First-principles data

monoclinic WO3 in P21/c (+2% uniaxial strain along [100]) was studied in GGA-PBE, where its longest O–neighbour distance in the first coordination sphere equals 1.921 angstrom and its average lateral strain equals -0.693 %.